Simulation summary

Task: estimate the DFT-PBE result for CaGa2C2 in P2/m.
Answer: electronic density of states near the Fermi level (within about 0.2 eV) 0.329 states/eV per atom

Q: What does SCAN give for ScAlN2(11-20) surface in R-3m (6.1 Å thick film)?
A: The computed min. direct gap is 1.929 eV.